{"formula": "InGaZnO4 (amorphous)", "case": "interstitial H (charge 0; as H on metal; nearest metals Zn at 1.7 Å, Zn at 2.7 Å, Zn at 2.8 Å, Ga at 2.9 Å and Zn at 3.0 Å)", "xc": "r2SCAN", "remark": "not checked against measurements; a learned potential made the glass; this form is never the stable one in HSE06", "standard deviation of the full EPR spectrum due to In, Ga and H hyperfine splittings [mT]": 18.7, "standard deviation of the full EPR spectrum due to In, Ga and H hyperfine splittings excluding the largest-contributing nucleus [mT]": 2.9, "PR_spin (fraction of cell, ≈170 atoms)": 0.031}